Computed values

At the r2SCAN level, an O atom (bonded to 3 In and 1 Zn; 3.16 Å from the defect) at interstitial H (charge -1; as a hydroxyl; nearest metals In at 2.6 Å, Zn at 2.6 Å, In at 2.7 Å, Zn at 2.7 Å and In at 2.8 Å) in amorphous In-Ga-Zn oxide (In:Ga:Zn = 5:1:6) (remark: not checked against measurements; a learned potential made the glass; the structure isn't a minimum in HSE06; it may ionize in a larger cell; metals trap two of the electrons, and in HSE06 such forms are almost never as stable as charge +1; without the cell's charged background, about 0.2 eV higher per unit of positive charge; with the core hole its sign may differ) shows a ΔE_B(O 1s, initial state) with respect to the pristine-film O average of 0.19 eV and a ΔE_B(O 1s, initial state) with respect to the same site in the defect-free cell of -0.21 eV.

At the r2SCAN level, an O atom (bonded to 3 In and 1 Zn; 3.47 Å from the defect) at interstitial H (charge -1; as H on metal; nearest metals In at 2.0 Å, In at 2.1 Å, In at 2.3 Å, Zn at 2.8 Å and Ga at 3.4 Å) in amorphous oxide with a metal composition of In:Ga:Zn = 5:1:3 (remark: not checked against measurements; a learned potential made the glass; usually not the lowest form at this charge; without the cell's charged background, about 0.2 eV higher per unit of positive charge; with the core hole its sign may differ) shows a ΔE_B(O 1s, initial state) with respect to the pristine-film O average of 0.05 eV and a ΔE_B(O 1s, initial state) with respect to the same site in the defect-free cell of -0.01 eV.

At the r2SCAN level, an O atom (bonded to 2 In, 1 Ga and 1 Zn; 2.74 Å from the defect) at interstitial H (charge -1; as H on metal; nearest metals In at 1.8 Å, Zn at 1.9 Å, Zn at 1.9 Å, Zn at 2.3 Å and Ga at 3.2 Å) in amorphous oxide with a metal composition of In:Ga:Zn = 2:1:1 (remark: not checked against measurements; a learned potential made the glass; usually not the lowest form at this charge; without the cell's charged background, about 0.2 eV higher per unit of positive charge; with the core hole its sign may differ) shows a ΔE_B(O 1s, initial state) with respect to the pristine-film O average of 0.13 eV and a ΔE_B(O 1s, initial state) with respect to the same site in the defect-free cell of 0.22 eV.

At the r2SCAN level, an O atom (bonded to 1 In and 3 Zn; 2.80 Å from the defect) at an O vacancy holding two H (charge +2; as one H on metal and a hydroxyl; the missing O was bonded to 1 In and 3 Zn; nearest metals Zn at 1.9 Å, Zn at 2.2 Å, In at 2.3 Å, Zn at 2.8 Å and Zn at 3.1 Å) in indium zinc oxide (amorphous, 1 In per 5 Zn) (remark: not checked against measurements; a learned potential made the glass; without the cell's charged background, about 0.2 eV higher per unit of positive charge; with the core hole its sign may differ) shows a ΔE_B(O 1s, initial state) with respect to the pristine-film O average of 0.10 eV and a ΔE_B(O 1s, initial state) with respect to the same site in the defect-free cell of 0.21 eV.

According to r2SCAN, an O atom (bonded to 1 Ga and 2 Zn; to 1 In, 1 Ga and 1 Zn without the defect; 1.55 Å from the defect) at interstitial H (charge -1; as a hydroxyl; nearest metals Ga at 2.5 Å, Zn at 2.6 Å, Zn at 2.7 Å, In at 2.7 Å and Zn at 2.8 Å) in amorphous InGaZnO₄ cooled from the melt at 270 K/ps (remark: not checked against measurements; a learned potential made the glass; it may ionize in a larger cell; metals trap two of the electrons, and in HSE06 such forms are almost never as stable as charge +1; includes a lasting rearrangement of the glass; without the cell's charged background, about 0.2 eV higher per unit of positive charge; with the core hole its sign may differ) has a ΔE_B(O 1s, initial state) with respect to the pristine-film O average of -0.45 eV and a ΔE_B(O 1s, initial state) with respect to the same site in the defect-free cell of 0.07 eV.

According to r2SCAN, an O atom (bonded to 2 In and 1 Ga; 3.99 Å from the defect) at an O vacancy (charge +2; the missing O was bonded to 1 In and 2 Ga; nearest metals Ga at 2.0 Å, In at 2.4 Å, Ga at 2.6 Å, Zn at 2.6 Å and In at 3.2 Å) in amorphous In-Ga-Zn oxide (In:Ga:Zn = 1:2:1) (remark: not checked against measurements; a learned potential made the glass; includes a lasting rearrangement of the glass; without the cell's charged background, about 0.2 eV higher per unit of positive charge; with the core hole its sign may differ) has a ΔE_B(O 1s, initial state) with respect to the pristine-film O average of -0.44 eV and a ΔE_B(O 1s, initial state) with respect to the same site in the defect-free cell of -0.07 eV.

At the r2SCAN level, an O atom (bonded to 2 In and 1 Ga; to 3 In and 1 Ga without the defect; 2.18 Å from the defect) at an O vacancy holding one H (charge +1; as H on metal; the missing O was bonded to 2 In, 1 Ga and 1 Zn; nearest metals In at 2.1 Å, Ga at 2.1 Å, In at 2.2 Å, Zn at 2.4 Å and Zn at 3.4 Å) in amorphous In-Ga-Zn oxide (In:Ga:Zn = 4:1:1) (remark: not checked against measurements; a learned potential made the glass; without the cell's charged background, about 0.2 eV higher per unit of positive charge; with the core hole its sign may differ) shows a ΔE_B(O 1s, initial state) with respect to the pristine-film O average of 0.22 eV and a ΔE_B(O 1s, initial state) with respect to the same site in the defect-free cell of 0.69 eV.

At the r2SCAN level, an O atom (bonded to 1 In, 2 Ga and 1 Zn; 2.69 Å from the defect) at interstitial H (charge -1; as H on metal; nearest metals Ga at 1.6 Å, Ga at 2.5 Å, In at 2.7 Å, Ga at 2.9 Å and Ga at 3.4 Å) in amorphous oxide with a metal composition of In:Ga:Zn = 1:4:1 (remark: not checked against measurements; a learned potential made the glass; usually not the lowest form at this charge; without the cell's charged background, about 0.2 eV higher per unit of positive charge; with the core hole its sign may differ) shows a ΔE_B(O 1s, initial state) with respect to the pristine-film O average of 0.33 eV and a ΔE_B(O 1s, initial state) with respect to the same site in the defect-free cell of 0.05 eV.

According to r2SCAN, an O atom (bonded to 2 Ga and 2 Zn; 3.69 Å from the defect) at an O vacancy holding two H (charge +2; as one H on metal and a hydroxyl; the missing O was bonded to 1 Ga and 3 Zn; nearest metals Ga at 1.9 Å, Zn at 1.9 Å, Zn at 2.1 Å, Zn at 2.8 Å and Zn at 3.3 Å) in gallium zinc oxide (amorphous, 1 Ga per 2 Zn) (remark: not checked against measurements; a learned potential made the glass; without the cell's charged background, about 0.2 eV higher per unit of positive charge; with the core hole its sign may differ) has a ΔE_B(O 1s, initial state) with respect to the pristine-film O average of 0.03 eV and a ΔE_B(O 1s, initial state) with respect to the same site in the defect-free cell of 0.01 eV.

At the r2SCAN level, an O atom (bonded to 1 In, 1 Ga and 1 Zn; 2.65 Å from the defect) at an O vacancy (charge +2; the missing O was bonded to 2 In and 2 Zn; nearest metals Zn at 2.0 Å, In at 2.4 Å, In at 2.4 Å, Zn at 3.0 Å and Ga at 3.4 Å) in amorphous oxide with a metal composition of In:Ga:Zn = 1:1:2 (remark: not checked against measurements; a learned potential made the glass; includes a lasting rearrangement of the glass; without the cell's charged background, about 0.2 eV higher per unit of positive charge; with the core hole its sign may differ) shows a ΔE_B(O 1s, initial state) with respect to the pristine-film O average of 0.58 eV and a ΔE_B(O 1s, initial state) with respect to the same site in the defect-free cell of 0.22 eV.

According to r2SCAN, an O atom (bonded to 1 In and 2 Ga; to 2 In and 2 Ga without the defect; 2.45 Å from the defect) at an O vacancy holding two H (charge +2; as one H on metal and a hydroxyl; the missing O was bonded to 1 In and 2 Ga; nearest metals In at 2.0 Å, Ga at 2.2 Å, Ga at 2.2 Å, Ga at 3.2 Å and In at 3.3 Å) in amorphous In-Ga oxide (In:Ga = 1:1) (remark: not checked against measurements; a learned potential made the glass; the structure isn't a minimum in HSE06; without the cell's charged background, about 0.2 eV higher per unit of positive charge; with the core hole its sign may differ) has a ΔE_B(O 1s, initial state) with respect to the pristine-film O average of 0.55 eV and a ΔE_B(O 1s, initial state) with respect to the same site in the defect-free cell of -0.01 eV.

At the r2SCAN level, an O atom (bonded to 3 Ga; 2.75 Å from the defect) at an O vacancy (charge +2; the missing O was bonded to 3 Ga; nearest metals Ga at 2.2 Å, Ga at 2.3 Å, Ga at 2.7 Å, Ga at 3.3 Å and Ga at 3.8 Å) in amorphous Ga2O3 (remark: not checked against measurements; a learned potential made the glass; without the cell's charged background, about 0.2 eV higher per unit of positive charge; with the core hole its sign may differ) shows a ΔE_B(O 1s, initial state) with respect to the pristine-film O average of 0.37 eV and a ΔE_B(O 1s, initial state) with respect to the same site in the defect-free cell of 0.39 eV.